Calculations on Si3Ge:C (P-4m2, [C] = 1.9×10²⁰ cm⁻³, 1.56% of Ge sites) (periodically doped ordered alloy, neutral impurities, r2SCAN cell parameters from before doping, excluding SOC) with DFT-r2SCAN (remark: not checked against measurements) yield an E_c(0.33 of Γ→Z) − E_CBM in the undoped host of 0.189 eV and a variation with doping of E_c − E_CBM for the valley at 0.33 of the way from Γ to Z of -0.006 eV.